Calculated properties

With DFT-r2SCAN, we obtain for CaIr2O6 (P-31m, trigonal) a volume of 12.9 Å³/atom.
Calculations on Hf2InC MAX phase (P6_3/mmc, hexagonal) with r²SCAN+rVV10 yield an energy of formation of -0.84 eV/atom.